First-principles data

PtTi$_{3}$Si$_{4}$ (Pm) by MACE-MPA-0 (machine-learned potential) → Hill shear modulus 45.01 GPa, E$_{VRH}$ 121.2 GPa
AlInPSb (P-4m2) by PBEsol → Hill shear modulus 29.56 GPa, E$_{VRH}$ 76.15 GPa, C$_{11}$ 107.3 GPa, C$_{12}$ 27.42 GPa, C$_{13}$ 45.94 GPa, C$_{33}$ 85.43 GPa
VTaP$_{2}$ (Imm2) by MACE-MPA-0 (machine-learned potential) → Hill shear modulus 132.0 GPa, E$_{VRH}$ 325.2 GPa, Poisson's ratio (Voigt–Reuss–Hill average) 0.232, polycrystalline longitudinal sound velocity 6.676 km s⁻¹, polycrystalline shear wave velocity 3.946 km s⁻¹, Debye characteristic temperature from elastic data 535.1 K
Cu$_{3}$As (Pm-3m) by PET-OMAD-S (machine-learned potential) → Hill shear modulus 34.20 GPa, E$_{VRH}$ 94.01 GPa, C$_{11}$ 170.3 GPa, C$_{12}$ 102.3 GPa, C$_{44}$ 34.31 GPa, Poisson's ratio (Voigt–Reuss–Hill average) 0.375
AlYSc$_{2}$N$_{4}$ (Cm) by PET-OMat-S (machine-learned potential) → Hill shear modulus 113.2 GPa, E$_{VRH}$ 277.1 GPa
Co$_{21}$Pt$_{2}$B$_{6}$ (Fm-3m) by MACE-MPA-0 (machine-learned potential) → Hill shear modulus 92.52 GPa, E$_{VRH}$ 246.4 GPa, C$_{11}$ 357.4 GPa, C$_{12}$ 187.5 GPa, C$_{44}$ 97.96 GPa, Poisson's ratio (Voigt–Reuss–Hill average) 0.332
CaMg2As2 (P-3m1) by PBEsol → Hill shear modulus 38.04 GPa, E$_{VRH}$ 92.23 GPa, C$_{11}$ 107.6 GPa, C$_{12}$ 35.73 GPa, C$_{13}$ 27.37 GPa
barium calcium tin oxide BaCaSn2O6 (P4/mmm, tetragonal) by rigid-ion Morse (force field) → Hill shear modulus 89.58 GPa, E$_{VRH}$ 225.5 GPa, C$_{11}$ 283.0 GPa, C$_{12}$ 96.57 GPa, C$_{13}$ 89.28 GPa, C$_{33}$ 286.3 GPa
B1 LaN by PBEsol → Hill shear modulus 69.43 GPa, E$_{VRH}$ 176.8 GPa, C$_{11}$ 221.9 GPa, C$_{12}$ 84.23 GPa, C$_{44}$ 69.83 GPa, Poisson's ratio (Voigt–Reuss–Hill average) 0.274
NbB$_{2}$ (P6/mmm), on the lattice of VB2 by PET-MAD-S 1.6 (machine-learned potential) → Hill shear modulus 330.3 GPa, E$_{VRH}$ 824.3 GPa, C$_{11}$ 904.0 GPa, C$_{12}$ 321.6 GPa, C$_{13}$ 394.6 GPa, C$_{33}$ 876.5 GPa; vs experimental value: unstrained NbB2 (hexagonal, P6/mmm): Young's modulus 650 GPa
KLaZr2O6 (P4/mmm) by SevenNet-0 (machine-learned potential) → Hill shear modulus 77.91 GPa, E$_{VRH}$ 201.0 GPa, C$_{11}$ 283.0 GPa, C$_{12}$ 79.21 GPa, C$_{13}$ 99.69 GPa, C$_{33}$ 316.1 GPa
Ta2W3N5 (Cm) by MACE-MPA-0 (machine-learned potential) → Hill shear modulus 141.2 GPa, E$_{VRH}$ 377.0 GPa, Poisson's ratio (Voigt–Reuss–Hill average) 0.335, polycrystalline longitudinal sound velocity 5.990 km s⁻¹, polycrystalline shear wave velocity 2.983 km s⁻¹, Debye characteristic temperature from elastic data 458.1 K
open-framework Si (Si24) by PBEsol → Hill shear modulus 46.47 GPa, E$_{VRH}$ 117.2 GPa, total energy with respect to the diamond structure 93.40 meV per atom, Poisson's ratio (Voigt–Reuss–Hill average) 0.261, empirically estimated Vickers hardness 7.017 GPa; vs experimental value: Si (Fd-3m): shear modulus 66.7 GPa (298 K, Voigt-Reuss-Hill average), Poisson's ratio 0.28 (298 K); Si (cubic, Fd-3m): Knoop hardness 1150 kgf/mm², or 11.28 GPa (298 K); Si (phase not stated): Young's modulus 160 GPa (polycrystal, microscale structure)
HgNaP (P6$_{3}$mc) by PET-MAD-S 1.6 (machine-learned potential) → Hill shear modulus 13.85 GPa, E$_{VRH}$ 35.93 GPa, C$_{11}$ 93.38 GPa, C$_{12}$ 32.57 GPa, C$_{13}$ 4.99 GPa, C$_{33}$ 35.25 GPa
Zr$_{3}$SrBa$_{2}$O$_{9}$ (Amm2) by rigid-ion Morse (force field) (remark: doubtful) → Hill shear modulus 102.5 GPa, E$_{VRH}$ 258.7 GPa, Poisson's ratio (Voigt–Reuss–Hill average) 0.261, polycrystalline longitudinal sound velocity 7.337 km s⁻¹, polycrystalline shear wave velocity 4.170 km s⁻¹, Debye characteristic temperature from elastic data 564.2 K
VAlSr$_{4}$O$_{8}$ (C2/m) by PET-MAD-S 1.6 (machine-learned potential) → Hill shear modulus 83.13 GPa, E$_{VRH}$ 205.6 GPa